Computed values

We ran r²SCAN on LaTmO3 in Pnma and found that its dω/dP of the highest-frequency phonon is 5.7 cm-1/GPa, its Grüneisen parameter γ_i of the highest-wavenumber mode is 1.40, its lowest mode Grüneisen constant from 50 cm-1 upwards is 0.3 and its K is 155 GPa. When c-hafnium oxide is calculated with r²SCAN, the dω/dP of the highest-frequency phonon is 3.2 cm-1/GPa, the Grüneisen parameter γ_i of the highest-wavenumber mode is 1.47, the lowest mode Grüneisen constant from 50 cm-1 upwards is 1.47 and the K is 271 GPa. As measured, HfO2 (PbCl2 type, Pnma) has a bulk modulus of 340 GPa. We ran r²SCAN on hexagonal CaIn2P2 (calcium indium phosphide) in P6_3/mmc, #194 and found that its dω/dP of the highest-frequency phonon is 5.9 cm-1/GPa, its Grüneisen parameter γ_i of the highest-wavenumber mode is 1.17, its lowest mode Grüneisen constant from 50 cm-1 upwards is 0.6 and its K is 60 GPa. We ran r²SCAN+rVV10 on triclinic Be2(BO3)(OH)·H2O in P1, #1 and found that its dω/dP of the highest-frequency phonon is -13.8 cm-1/GPa, its Grüneisen parameter γ_i of the highest-wavenumber mode is -0.23, its lowest mode Grüneisen constant from 50 cm-1 upwards is -1.01 and its K is 61 GPa. We ran r²SCAN on Sr4Zn3F14 in P-62m and found that its dω/dP of the highest-frequency phonon is 6.7 cm-1/GPa, its Grüneisen parameter γ_i of the highest-wavenumber mode is 1.06, its lowest mode Grüneisen constant from 50 cm-1 upwards is -0.9 and its K is 78 GPa. When cubic In4Sb3As in P-43m, #215 is calculated with r²SCAN+rVV10, the dω/dP of the highest-frequency phonon is 6.5 cm-1/GPa, the Grüneisen parameter γ_i of the highest-wavenumber mode is 1.63, the lowest mode Grüneisen constant from 50 cm-1 upwards is 1.1 and the K is 49 GPa. We ran r²SCAN+U on cubic CaCu3Co4O12 (calcium copper cobalt oxide) in Im-3, #204 and found that its dω/dP of the highest-frequency phonon is 4.4 cm-1/GPa, its Grüneisen parameter γ_i of the highest-wavenumber mode is 1.35, its lowest mode Grüneisen constant from 50 cm-1 upwards is 0.38 and its K is 213 GPa. When tetragonal intermetallic FeCo4Al5 in P4/mmm, #123 is calculated with r²SCAN, the dω/dP of the highest-frequency phonon is 4.2 cm-1/GPa, the Grüneisen parameter γ_i of the highest-wavenumber mode is 1.68, the lowest mode Grüneisen constant from 50 cm-1 upwards is 1.47 and the K is 163 GPa. When β-MgPd3 in Pm-3m, #221 is calculated with r²SCAN, the dω/dP of the highest-frequency phonon is 3.9 cm-1/GPa, the Grüneisen parameter γ_i of the highest-wavenumber mode is 2.22, the lowest mode Grüneisen constant from 50 cm-1 upwards is 2.1 and the K is 143 GPa. When monoclinic cobalt monogermanide in C2/m, #12 is calculated with r²SCAN, the dω/dP of the highest-frequency phonon is 3.2 cm-1/GPa, the Grüneisen parameter γ_i of the highest-wavenumber mode is 1.45, the lowest mode Grüneisen constant from 50 cm-1 upwards is 0.88 and the K is 164 GPa. When ThRh2 in P63/mmc is calculated with r²SCAN, the dω/dP of the highest-frequency phonon is 2.5 cm-1/GPa, the Grüneisen parameter γ_i of the highest-wavenumber mode is 2.60, the lowest mode Grüneisen constant from 50 cm-1 upwards is 0.7 and the K is 155 GPa. We ran r²SCAN on rhombohedral La3O3S in R-3, #148 and found that its dω/dP of the highest-frequency phonon is 4.6 cm-1/GPa, its Grüneisen parameter γ_i of the highest-wavenumber mode is 0.92, its lowest mode Grüneisen constant from 50 cm-1 upwards is 0.6 and its K is 89 GPa. We ran r²SCAN on monoclinic Ni2GeSi in P2_1/m, #11 and found that its dω/dP of the highest-frequency phonon is 3.1 cm-1/GPa, its Grüneisen parameter γ_i of the highest-wavenumber mode is 1.29, its lowest mode Grüneisen constant from 50 cm-1 upwards is 1.29 and its K is 161 GPa. When cubic intermetallic Fe5Co3 in Im-3m, #229 is calculated with r²SCAN, the dω/dP of the highest-frequency phonon is 3.1 cm-1/GPa, the Grüneisen parameter γ_i of the highest-wavenumber mode is 1.95, the lowest mode Grüneisen constant from 50 cm-1 upwards is 1.05 and the K is 200 GPa. When Zr2Zn in I4/mmm is calculated with r²SCAN, the dω/dP of the highest-frequency phonon is 2.6 cm-1/GPa, the Grüneisen parameter γ_i of the highest-wavenumber mode is 1.31, the lowest mode Grüneisen constant from 50 cm-1 upwards is 0.8 and the K is 103 GPa. We ran r²SCAN on tetragonal intermetallic CoGa3 in P4_2/mnm, #136 and found that its dω/dP of the highest-frequency phonon is 4.3 cm-1/GPa, its Grüneisen parameter γ_i of the highest-wavenumber mode is 1.46, its lowest mode Grüneisen constant from 50 cm-1 upwards is -1.0 and its K is 112 GPa.